Computed values

HSE06 gives Ba3Gd2W2O12 in Pn-3m, No. 224 a theoretical band gap of 3.84 eV.
HSE06 gives CsTl4Al5Ge5O20 in P-4 a theoretical band gap of 4.82 eV.
HSE06 predicts that ZnIr2Se4 in Fd-3m, No. 227 has a theoretical band gap of 1.65 eV.
HSE06 predicts that BeB2C4 in Cm has a theoretical band gap of 0.40 eV.